We ran PBEsol0 on PbFe2I6 (space group C2/m) and found that its maximum atom-resolved spin moment is 3.675 μ_B.
When Al₃Fe₂Mn (space group P4/mmm) (at 12 GPa) is calculated with HSE (remark: doubtful: the run may have ended in a false, metastable or unconverged electronic or spin state), the maximum atom-resolved spin moment is 3.563 μ_B.
We ran HSE on MgMn₅SSe₅ (space group Cm) (keeping the Ca₅MgSSe₅ lattice) and found that its maximum atom-resolved spin moment is 4.679 μ_B.
When NbNiO₆V (space group P1) is calculated with BEEF-vdW, the maximum atom-resolved spin moment is 1.582 μ_B.
We ran HSE on MgLu2RhO6 (space group R-3) and found that its maximum atom-resolved spin moment is 0.632 μ_B.
When CrF₆Y (space group Fm3̄m) (keeping the YTiF₆ lattice) is calculated with r2SCAN+rVV10, the maximum atom-resolved spin moment is 2.569 μ_B.
We ran PBEsol+SOC on Mg2Mn2S3Te (space group Pm) and found that its maximum atom-resolved spin moment is 4.058 μ_B and its largest orbital moment magnitude on any atom is 0.021 μ_B.
We ran GGA-PBEsol on H₆MnNa₃ (space group R3̄) ((112̄0)-plane biaxial strain: -1.2%) and found that its maximum atom-resolved spin moment is 1.671 μ_B, its energy relative to the unstrained structure is 0.648 meV atom⁻¹ and its mean biaxial stress (tension positive) is -0.794 GPa.
When BaIrO₆Si (space group P312) (ε = +2% along [112̄0], all other strain components zero) is calculated with HSE03, the maximum atom-resolved spin moment is 1.350 μ_B, the energy relative to the unstrained structure is 4.148 meV atom⁻¹ and the uniaxial stress (+ tensile, − compressive) is 4.790 GPa.
We ran HSE on CoMnO₃ (space group R3) (remark: doubtful: the result may owe much to the strain of another method's geometry) and found that its maximum atom-resolved spin moment is 2.255 μ_B.
When O₇Si₂Ti₂ (space group C2/m) is calculated with r²SCAN (remark: doubtful: it relaxed to a cell whose proportions differ from the given one's by over 8%), the maximum atom-resolved spin moment is 0.802 μ_B.
When F₆LiRu (space group P312) ((112̄0)-plane biaxial strain: +1%) is calculated with r²SCAN, the maximum atom-resolved spin moment is 1.833 μ_B, the energy relative to the unstrained structure is 0.513 meV atom⁻¹ and the mean biaxial stress (tension positive) is 0.683 GPa.
We ran HISS on rhombohedral F₃Ni (space group R3̄c) and found that its maximum atom-resolved spin moment is 1.171 μ_B.
When L12 CoPd₃ is calculated with r²SCAN, the maximum atom-resolved spin moment is 2.284 μ_B. As measured, CoPd3 (phase not stated) has an ordered moment of 2 μB (for Co, neutron diffraction).
When LaY5Mo2O12 (space group P1) is calculated with HSE, the maximum atom-resolved spin moment is 1.988 μ_B and the Y₃MoO₆–La₃MoO₆ mixing energy (R3̄ endmembers as reference) is 6.910 meV atom⁻¹.
When LiFeF6 (space group R-3) is calculated with GGA-PBEsol (remark: doubtful: two programs disagree under PBEsol), the maximum atom-resolved spin moment is 2.218 μ_B.
We ran HSE on CuF₆Ge (space group P1̄) (-1.5% biaxial (001) strain at constant perpendicular cell length) and found that its maximum atom-resolved spin moment is 0.868 μ_B.
When Na₂NiO₂Se₂Sr₂ (space group I4/mmm) is calculated with GGA-PBEsol (remark: doubtful), the maximum atom-resolved spin moment is 0.742 μ_B.
We ran HSE on Fe2CuAl3 (space group P4/mmm) (remark: doubtful: a missing or small moment may come from starting with too little spin, or none) and found that its maximum atom-resolved spin moment is 0.002 μ_B.
When Sc3VO4Cl4 (space group Fmm2) is calculated with HSE12, the maximum atom-resolved spin moment is 1.665 μ_B.
We ran HSE on Fr2MoCuI6 (space group Fm-3m) (at 1 GPa) (remark: not the ground state) and found that its maximum atom-resolved spin moment is 2.586 μ_B.
When CrF₆Rb (space group R3̄) (-3.6% biaxial (0001) strain at constant perpendicular cell length) is calculated with LDA+U, the maximum atom-resolved spin moment is 1.067 μ_B and the mean biaxial stress (tension positive) is -4.179 GPa.
When AgCl₆MnSc (space group P312) (keeping the KScMnCl₆ lattice) is calculated with TASK, the maximum atom-resolved spin moment is 4.649 μ_B.
We ran r²SCAN on Ni2GeO4 (space group Fd-3m) (+1% biaxial strain in the (001) plane) and found that its maximum atom-resolved spin moment is 1.677 μ_B, its energy relative to the unstrained structure is 1.949 meV atom⁻¹ and its mean biaxial stress (tension positive) is 3.104 GPa. In experiments on unstrained Ni2GeO4 (cubic, Fd-3m), the ordered moment is 2.2 μB (for Ni, 4.2 K).